DFT results

compound, space group, case, functional, HSE06 electron injection barrier from rutile TiO2 at the most stable facet [eV], HSE06 hole injection barrier from rutile TiO2 [eV], lowest energy barrier for charge injection from rutile-phase TiO2 with the HSE06 hybrid functional [eV]
In2ZrBr6, P4/mnc, "(101) surface, against: TiO2", "band alignment (HSE06, as a correction to r2SCAN+rVV10)", 1.05, -1.59, -1.59